{"formula": "CuHf2Sb3", "sg": "P-4m2, #115", "case": "r2SCAN structure", "xc": "LAK", "product ρλ of resistivity and mean free path (constant mean free path, along a) [×10⁻¹⁶ Ω m²]": 14.2, "product ρλ of resistivity and mean free path (constant mean free path, along c) [×10⁻¹⁶ Ω m²]": 36.7, "product ρλ of resistivity and mean free path (constant mean free path, from the conductivity's mean over directions) [×10⁻¹⁶ Ω m²]": 17.9}
{"formula": "δ-titanium nitride", "xc": "DFT-r2SCAN", "remark": "not checked against measurements", "product ρλ of resistivity and mean free path (constant mean free path) [×10⁻¹⁶ Ω m²]": 6.01}
{"formula": "Al2Mg", "sg": "I4_1/amd, #141", "case": "r2SCAN structure", "xc": "LAK", "product ρλ of resistivity and mean free path (constant mean free path, along a) [×10⁻¹⁶ Ω m²]": 7.38, "product ρλ of resistivity and mean free path (constant mean free path, along c) [×10⁻¹⁶ Ω m²]": 8.67, "product ρλ of resistivity and mean free path (constant mean free path, from the conductivity's mean over directions) [×10⁻¹⁶ Ω m²]": 7.76}
{"formula": "osmium dioxide", "sg": "Pa-3, #205", "case": "r2SCAN structure", "xc": "DFT-PBEsol", "product ρλ of resistivity and mean free path (constant mean free path) [×10⁻¹⁶ Ω m²]": 14.8}
{"formula": "Al2CNb3", "sg": "P4_132, #213", "case": "r2SCAN structure", "xc": "DFT-HSE06", "product ρλ of resistivity and mean free path (constant mean free path) [×10⁻¹⁶ Ω m²]": 35.8}
{"formula": "HfNi3", "sg": "P6_3/mmc, #194", "case": "r2SCAN structure", "xc": "DFT-PBEsol", "product ρλ of resistivity and mean free path (constant mean free path, along a) [×10⁻¹⁶ Ω m²]": 49.1, "product ρλ of resistivity and mean free path (constant mean free path, along c) [×10⁻¹⁶ Ω m²]": 18.3, "product ρλ of resistivity and mean free path (constant mean free path, from the conductivity's mean over directions) [×10⁻¹⁶ Ω m²]": 31.5}
{"formula": "RhSb", "sg": "Pnma", "case": "r2SCAN structure, axes b < a < c", "xc": "LAK", "product ρλ of resistivity and mean free path (constant mean free path, along a) [×10⁻¹⁶ Ω m²]": 20.9, "product ρλ of resistivity and mean free path (constant mean free path, along b) [×10⁻¹⁶ Ω m²]": 19.2, "product ρλ of resistivity and mean free path (constant mean free path, along c) [×10⁻¹⁶ Ω m²]": 21.1, "product ρλ of resistivity and mean free path (constant mean free path, from the conductivity's mean over directions) [×10⁻¹⁶ Ω m²]": 20.4}
{"formula": "Cu9S5", "sg": "R-3m", "case": "r2SCAN structure", "xc": "DFT-PBEsol", "product ρλ of resistivity and mean free path (constant mean free path, along a) [×10⁻¹⁶ Ω m²]": 24.2, "product ρλ of resistivity and mean free path (constant mean free path, along c) [×10⁻¹⁶ Ω m²]": 60.9, "product ρλ of resistivity and mean free path (constant mean free path, from the conductivity's mean over directions) [×10⁻¹⁶ Ω m²]": 30.3}
{"formula": "HfSn", "sg": "P2_13, #198", "case": "r2SCAN structure", "xc": "LAK", "remark": "the lattice has imaginary phonons at 295 K in one or more functionals", "product ρλ of resistivity and mean free path (constant mean free path) [×10⁻¹⁶ Ω m²]": 15.2}
{"formula": "Ge3PtSr", "sg": "I4mm, #107", "case": "r2SCAN structure", "xc": "r²SCAN + spin-orbit coupling", "product ρλ of resistivity and mean free path (constant mean free path, along a) [×10⁻¹⁶ Ω m²]": 17.9, "product ρλ of resistivity and mean free path (constant mean free path, along c) [×10⁻¹⁶ Ω m²]": 20.8, "product ρλ of resistivity and mean free path (constant mean free path, from the conductivity's mean over directions) [×10⁻¹⁶ Ω m²]": 18.7}
{"formula": "Pd2Zn", "sg": "Pnma", "case": "r2SCAN structure, axes b < a < c", "xc": "LAK", "product ρλ of resistivity and mean free path (constant mean free path, along a) [×10⁻¹⁶ Ω m²]": 14.4, "product ρλ of resistivity and mean free path (constant mean free path, along b) [×10⁻¹⁶ Ω m²]": 25.7, "product ρλ of resistivity and mean free path (constant mean free path, along c) [×10⁻¹⁶ Ω m²]": 15.4, "product ρλ of resistivity and mean free path (constant mean free path, from the conductivity's mean over directions) [×10⁻¹⁶ Ω m²]": 17.3}
{"formula": "Pb2Pt", "sg": "I4/mcm, #140", "case": "r2SCAN structure", "xc": "DFT-HSE06", "product ρλ of resistivity and mean free path (constant mean free path, along a) [×10⁻¹⁶ Ω m²]": 11.7, "product ρλ of resistivity and mean free path (constant mean free path, along c) [×10⁻¹⁶ Ω m²]": 18.7, "product ρλ of resistivity and mean free path (constant mean free path, from the conductivity's mean over directions) [×10⁻¹⁶ Ω m²]": 13.3}
{"formula": "Mg4Rh7As6", "sg": "Im-3m", "case": "r2SCAN structure", "xc": "LAK", "product ρλ of resistivity and mean free path (constant mean free path) [×10⁻¹⁶ Ω m²]": 28.4}
{"formula": "CaZn5", "sg": "P6/mmm, #191", "case": "r2SCAN structure", "xc": "DFT-HSE06", "product ρλ of resistivity and mean free path (constant mean free path, along a) [×10⁻¹⁶ Ω m²]": 12.4, "product ρλ of resistivity and mean free path (constant mean free path, along c) [×10⁻¹⁶ Ω m²]": 11.2, "product ρλ of resistivity and mean free path (constant mean free path, from the conductivity's mean over directions) [×10⁻¹⁶ Ω m²]": 11.9}
{"formula": "CaNi2Si2", "sg": "I4/mmm, #139", "case": "r2SCAN structure", "xc": "DFT-HSE06", "product ρλ of resistivity and mean free path (constant mean free path, along a) [×10⁻¹⁶ Ω m²]": 8.82, "product ρλ of resistivity and mean free path (constant mean free path, along c) [×10⁻¹⁶ Ω m²]": 10.7, "product ρλ of resistivity and mean free path (constant mean free path, from the conductivity's mean over directions) [×10⁻¹⁶ Ω m²]": 9.38}
{"formula": "C15 Al2Ca", "sg": "Fd-3m", "case": "r2SCAN structure", "xc": "DFT-r2SCAN", "product ρλ of resistivity and mean free path (constant mean free path) [×10⁻¹⁶ Ω m²]": 11.7}